Simulation summary

With PBEsol, we obtain for the (001) facet of BaPdZn in P4/nmm, tetragonal an electron work function of 2.1 eV.
With r2SCAN, we obtain for V₂O in P2₁/c, monoclinic a formation enthalpy of -1.4 eV per atom. In the lab, V2O (monoclinic) shows a formation enthalpy of -458 kJ/mol (298 K).